crystal	symmetry	system	theory	remark	result
In3SnGe2Sb3	R3, rhombohedral	-	revTPSS	doubtful: it includes the strain energy of another functional's geometry	formation energy 0.0 eV atom⁻¹
CaZr2TeO8	Cmmm, orthorhombic	-	HSE06 hybrid DFT	-	calculated energy gap 4.0 eV
RbNa2OCl	P4/mbm, tetragonal	-	r2SCAN meta-GGA	-	strong optical absorption onset E_onset at 10 μm⁻¹ 4.074 eV; R(589 nm) 8.180 %; optical constant n at 589 nm 1.798; Im(ñ) at 589 nm 0.063; optical constant n at 193 nm 1.651; Im(ñ) at 193 nm 0.471
orthorhombic SnS	Pnma, orthorhombic	under uniaxial strain of -1.5% in the [010] direction	DFT-LDA	doubtful: it relaxed to a cell whose proportions differ from the given one's by over 8%	strain-induced change in total energy 1.166 meV per atom; longitudinal stress in uniaxial tension (+) or compression (−) -1.031 GPa